- amorphous InGaZnO4 (cooled at 270 K/ps), In atom (bonded to 5 O; 3.04 Å from the defect) at an O vacancy (charge 0; the missing O was bonded to 1 In, 1 Ga and 1 Zn; nearest metals Ga at 1.6 Å, In at 2.4 Å, Zn at 2.5 Å, Zn at 2.8 Å and In at 3.0 Å): r2SCAN (remark: such values missed their lab check, which had only other elements; a learned potential made the glass; it may ionize in a larger cell) quadrupole coupling C_Q of ¹¹⁵In -193 MHz, field-gradient asymmetry η 0.78